rev-vdW-DF2//r2SCAN+rVV10 gives the etch step *MoOF3 + *F → MoOF4(g) (the Mo is an adatom, and takes F from the terrace) on Mo(110) + 0.9 F nm⁻² (terrace) (lateral cell area of 1.12 nm²) (remark: not checked against measurements) an E_rxn to the adsorbed product (lowest-energy configuration found) of 0.49 eV. RPBE//rev-vdW-DF2 gives the loss of Cl from Al(CH3CH(CH2)CH3)Cl* to form Al(CH3CH(CH2)CH3)* and Cl* on the mixed Al/Ni termination of NiAl(110) (remark: this method puts whole depositions too far uphill) a reaction energy with each species adsorbed separately of 0.43 eV. rev-vdW-DF2//r2SCAN+rVV10 predicts that the etch step HBr(g) → Br (on 1 Ti) + H (on 1 Si and 1 Ti) (HBr breaking its H-Br bond) on bare C54-TiSi2(001) (lateral cell area of 1.57 nm²) (remark: not checked against measurements; the surface is metastable, as it has a lower form) has an energy change from the separated reactants to the product of -2.10 eV. r2SCAN+rVV10//rev-vdW-DF2 predicts that the decomposition SiF2I* → SiFI* + F* over Si-terminated IrSi(011), indexed with b < a < c (remark: not checked against measurements) has a reaction energy with each species adsorbed separately of -0.57 eV. r2SCAN+rVV10//rev-vdW-DF2 gives the reaction MoF* + H* → Mo* + HF* on Si-terminated tetragonal MoSi2(112) (remark: this method puts whole depositions too far uphill) a reaction energy with each species adsorbed separately of 2.22 eV. RPBE//rev-vdW-DF2 predicts that the dissociation of adsorbed CH3C(CH2)CH2 into adsorbed CH3C(CH)CH2 and H on the Al/Ir-terminated IrAl(110) surface (remark: not checked against measurements) has a reaction energy with each species adsorbed separately of 0.05 eV. RPBE//rev-vdW-DF2 gives SiI3* → SiI2* + I* on Si-terminated TiSi(210) (b < c < a) (remark: not checked against measurements; an adsorbate has partly split; a bond is so stretched that an adsorbate may be little more than its pieces) a reaction energy with each species adsorbed separately of -0.22 eV. r2SCAN+rVV10//rev-vdW-DF2 predicts that the reaction CH3C(C)CH3* + O* → CH3C(C)CH2* + OH* on Ru(0001) (remark: not checked against measurements) has a reaction energy with each species adsorbed separately of 0.42 eV. ωB97M-V//r2SCAN+rVV10 gives the reaction O-H* + MoOCl4 → O-MoOCl3* + HCl on methylated amorphous SiO2 (a model of SiOCH), with 2.8 Si-CH3 and 1.4 OH per nm² (1.45 nm² cell) (remark: not checked against measurements; one patch of a glass that a learned potential made; the slab may have a lower form) a reaction energy from the separated reactants to the adsorbed products of -0.61 eV, a reaction energy from the separated reactants to the separated products of -0.36 eV and a gaseous product desorption energy of 0.25 eV. optB88-vdW//rev-vdW-DF2 predicts that the decomposition of surface-bound CHCCH to surface-bound CHC and CH on silicon-terminated CoSi2(111) (remark: not checked against measurements) has a reaction energy with each species adsorbed separately of 0.95 eV. r2SCAN+rVV10 gives the reaction SiH2Cl* + H* → SiH2* + HCl(g) (elimination from an adsorbed fragment; the group's Cl leaves with the other site's H) at two bonded surface atoms (Ge-SiH2Cl and Ge-H) on H-covered Si(110) surface, apart from the reacting sites (1.25 nm² slab cell) (remark: not checked against measurements; the path's product lies well above the lowest) an energy of reaction to the separated products of 2.86 eV. RPBE//rev-vdW-DF2 gives Ir(C₂H₅)Cl₂(ads) → IrCl₂(ads) + C₂H₅(ads) on Ir(111) (remark: this method puts whole depositions too far uphill; a bond is so stretched that an adsorbate may be little more than its pieces) a reaction energy with each species adsorbed separately of -0.21 eV.